Computed values

Within DFT (r2SCAN), CuSrGeSi2 [I4mm] is found to have an E_f of -0.3 eV per atom.

InBe2F7 [C2/m] was studied in DFT (r2SCAN), where its E_f equals -3.2 eV per atom.

Within r2SCAN+U, VLiF4 [P2_1/c] is found to have an E_f of -3.2 eV per atom.

Within r2SCAN+rVV10, LuCa2I6 [P2/m] is found to have an E_f of -1.6 eV per atom.